Simulation summary

With optB88-vdW//rev-vdW-DF2, we obtain for HCOOH(ads) → HCO(ads) + OH(ads) on Ru(0001) at an acac precoverage of 2.5 nm⁻² (1.59 nm² cell, acac: acetylacetonate) (remark: the same calculation in rev-vdW-DF2 missed its lab check on clean surfaces' barriers; the clean surface's cell may differ in width) a ΔE_a,app (covered − clean), with gas-phase reference states of -0.07 eV.
With RPBE//rev-vdW-DF2, we obtain for the Si2H6* → SiH3SiH2* + H* step on Ni/Si-terminated NiSi(111) carrying 0.6 preadsorbed 1,4-diisopropyl-1,4-diazabutadiene (iPr-dad) ligands per nm² (1.54 nm² cell, iPr-dad: 1,4-diisopropyl-1,4-diazabutadiene) (remark: the clean surface's value is doubtful; the clean surface's cell may differ in width) a ΔE_a,app (covered − clean), with gas-phase reference states of 0.20 eV.
Calculations on the reaction of adsorbed MoOCl3 with adsorbed B to give adsorbed MoOCl2 and adsorbed BCl on Mo(110) pre-covered with 23.2 B atoms per nm² (supercell area of 1.12 nm²) with r²SCAN+rVV10//rev-vdW-DF2 (remark: the same calculation in rev-vdW-DF2 missed its lab check on clean surfaces' barriers; the clean surface's value is doubtful) yield a ΔE_a,app (covered − clean), with gas-phase reference states of 1.22 eV.
Calculations on H-precovered Ir(211) (9.1 × 10¹⁴ H cm⁻²): H2* → 2 H* (supercell area of 1.09 nm²) with r²SCAN+rVV10//rev-vdW-DF2 (remark: the same calculation in rev-vdW-DF2 missed its lab check on clean surfaces' barriers; a stray imaginary mode, so a lower structure may lie near; the saddle is mainly another motion than the bond's breaking; the clean surface's value is doubtful) yield a ΔE_a,app (covered − clean), with gas-phase reference states of 0.00 eV.
With r²SCAN+rVV10//rev-vdW-DF2, we obtain for the reaction Rh(acac)(cod)* → Rh(cod)* + acac* on Rh(111) precovered with 11.4 Al per nm² (1.57 nm² cell, acac: acetylacetonate, cod: 1,5-cyclooctadiene) (remark: the same calculation in rev-vdW-DF2 missed its lab check on clean surfaces' barriers; the layer has a lower arrangement that the search missed; the search may have missed a lower arrangement of the layer; the slab's lower magnetic state isn't used; it binds differently on the clean surface; the clean surface's value is doubtful) a ΔE_a,app (covered − clean), with gas-phase reference states of -1.51 eV.
Calculations on H loss from SiH3CH3* to give SiH2CH3* and H* on the Si-terminated (110) facet of Mo3Si already carrying 17.7 Si adatoms per nm² (supercell area of 1.35 nm²) with RPBE//rev-vdW-DF2 (remark: the search may have missed a lower arrangement of the layer; it binds differently on the clean surface) yield a ΔE_a,app (covered − clean), with gas-phase reference states of 1.41 eV.
With optB88-vdW//rev-vdW-DF2, we obtain for the reaction PtCl2(CO)2* → PtCl2(CO)* + CO* on Si-terminated PtSi(011) (axes b < a < c) precovered with 15.8 Si per nm² (supercell area of 1.58 nm²) (remark: the same calculation in rev-vdW-DF2 missed its lab check on clean surfaces' barriers; the search may have missed a lower arrangement of the layer; only an estimate, as no saddle converged; the clean surface's value is doubtful) a ΔE_a,app (covered − clean), with gas-phase reference states of 0.51 eV.
Calculations on the reaction Ni(dmap)2* → Ni(CH3N(CH3)CH2C(CH3)O)(dmap)* + H* on Al/Ni-terminated NiAl(110) precovered with 21.9 Ni per nm² (1.64 nm² cell, dmap: 1-dimethylamino-2-propoxide) with rev-vdW-DF2 (remark: this method missed its lab check on clean surfaces' barriers; the clean surface was searched harder than the layer; it binds differently on the clean surface) yield a ΔE_a,app (covered − clean), with gas-phase reference states of -1.24 eV.
With RPBE//rev-vdW-DF2, we obtain for the reaction MoH2Cp2* → MoH2(cyclo[CCHCHCHCH])(Cp)* + H* on Si-terminated tetragonal MoSi2(112) precovered with 3.6 N(CH3)2 per nm² (supercell area of 1.65 nm²) (remark: it binds differently on the clean surface) a ΔE_a,app (covered − clean), with gas-phase reference states of 2.51 eV.
Calculations on the reaction H2* → 2 H* on Al/Ir-terminated IrAl(110) precovered with 3.9 Al per nm² (supercell area of 1.02 nm²) with RPBE//rev-vdW-DF2 (remark: the clean surface's value is doubtful; it binds differently on the clean surface) yield a ΔE_a,app (covered − clean), with gas-phase reference states of 1.10 eV.
With RPBE//rev-vdW-DF2, we obtain for the step TaCl* → Ta* + Cl* on the Si-terminated TaSi2(10-12) surface with a Si precoverage of 15.7 nm⁻² (supercell area of 1.53 nm²) (remark: the layer has a lower arrangement that the search missed; the surface itself rearranges; the layer rearranges into a higher form than its reference, and a lower one may exist; the layer is metastable; only an estimate, as no saddle converged; the top lies below the separated reactants or products) a ΔE_a,app (covered − clean), with gas-phase reference states of -1.44 eV.
Calculations on the reaction Ru(chd)(CO)3* → Ru(CO)3* + chd* on Al-terminated RuAl(100) precovered with 14.9 Al per nm² (1.61 nm² cell, chd: 1,3-cyclohexadiene) with rev-vdW-DF2 (remark: this method missed its lab check on clean surfaces' barriers; the layer is metastable; the clean surface's value is doubtful; DFT didn't follow the whole path; it binds differently on the clean surface) yield a ΔE_a,app (covered − clean), with gas-phase reference states of -0.24 eV.